BaAuSi (space group P213)
functional: PBEsol
Allen–Dynes logarithmic average frequency: 13.4 meV
λ⟨ω²⟩: 110 meV²

TeO2 (space group C2/c)
functional: PBEsol
formation energy: -1.1 eV atom⁻¹
experimental value: TeO2 (P41212): formation enthalpy = -77.69 kcal/mol, or -1.123 eV/atom (298 K)

CdHgRh (space group No. 47)
functional: r²SCAN
V/N: 21 Å3/atom

BiTl2K (space group No. 225)
functional: r²SCAN
fraction of incident solar radiation absorbed by a flat surface: 46 %
plasmonic figure of merit −ε′/ε″ at 300 nm: 1.49
reflectance at 300 nm: 69 %
daylight transmittance at a film thickness of 10 nm: 15 %
polarization-dependent reflectance difference (300 nm): 0 points
median-to-maximum ratio of the plasma frequencies along the three principal axes: 1

irarsite (IrAsS) (space group P213)
functional: r²SCAN
Debye-averaged speed of sound: 3.84 km/s
highest acoustic velocity v_max over all propagation directions: 6.29 km/s
min. single-crystal sound speed (all directions): 3.16 km/s
polycrystalline acoustic impedance: 59.2 MRayl
κ_min (Cahill, 300 K): 0.97 W/m·K

BiI2Cl (space group No. 71)
functional: an optimally tuned hybrid with spin-orbit coupling
calculated energy gap: 2.1 eV

NiCoMnZr (space group No. 216)
functional: r²SCAN
formation energy: -0.3 eV atom⁻¹

TaScCa2O6 (space group No. 146)
functional: r²SCAN
D_calc: 5.36 g/cm3
cohesive energy Ec: 6.80 eV atom⁻¹

InPd5P (space group No. 123)
functional: PBEsol
intrinsic resistivity at 300 K: 11 μΩ-cm

LuO2H (space group No. 11)
functional: r²SCAN
static dielectric constant ε0: 18

KRbCs2Br4 (space group No. 166)
functional: r²SCAN
formation energy: -2.0 eV atom⁻¹

full-Heusler CrFe2Si
functional: PBE
D_calc: 7.29 g/cm3
formation energy with respect to competing phases: 64 meV/atom
cohesive energy Ec: 4.89 eV atom⁻¹
density of states at the Fermi level: 0.87 per eV per atom

AuCaLiK2 (space group No. 129)
functional: r²SCAN
magnetic moment: 0.0 μB/atom

BaCa2Si (space group I4/mcm)
functional: r²SCAN
formation energy: -0.2 eV atom⁻¹

Ti3Se2S4 (space group No. 12)
functional: HSE06
calculated energy gap: 0.5 eV

Ca5MgP4 (space group Pnma)
functional: r²SCAN
high-frequency relative permittivity: 7.28

Co2Mg3Ge3 (space group No. 63)
functional: r²SCAN
D_calc: 5.32 g/cm3
formation energy with respect to competing phases: 60 meV/atom
cohesive energy Ec: 3.46 eV atom⁻¹
density of states at the Fermi level: 0.42 per eV per atom

Sr2CuZn2P3 (space group P63/mmc)
functional: r²SCAN
V/N: 21 Å3/atom

CuHf2S4 (space group Fd-3m)
functional: PBEsol, at 300 K with vibrations
vibrationally corrected PBEsol equilibrium volume at 300 K: 19.23 Å3/atom

CaPtN (space group P4/mmm)
functional: r²SCAN+rVV10
magnetic moment: 0.0 μB/atom

hexagonal Na3Sb (space group No. 194)
functional: r²SCAN+rVV10
formation energy: -0.6 eV atom⁻¹
experimental value: formation enthalpy = -47.2 kcal/mol, or -0.512 eV/atom (Na3Bi type, 298 K)

Sn2CsBr5 (space group No. 46)
functional: r²SCAN+rVV10
frequency of the softest optical mode at the Brillouin-zone center: 30 cm⁻¹
frequency of the highest optical mode at the Γ point (LO–TO splitting included): 187 cm⁻¹
average frequency of the IR-active modes: 37 cm⁻¹

RuBi4Br2 (space group C2/m)
functional: r²SCAN+rVV10
V/N: 31 Å3/atom

TiGeTe6 (space group No. 12)
functional: r²SCAN+rVV10
magnetic moment: 0.0 μB/atom